* BN (F-43m), Mn dopant on a B site, net spin 1 μB at charge +1 and 2 μB at charge 0, in a metastable form at charge 0: r2SCAN (remark: a lower electronic state was found; such barriers missed their lab check, and real ones can be far lower) ΔE_b for e⁻ capture (Marcus), initial charge state +1 2.07 eV, hole capture barrier E_b (classical, CCD, initial charge state q = 0) 0.87 eV, hole capture barrier from Marcus theory (initial charge state 0) 0.81 eV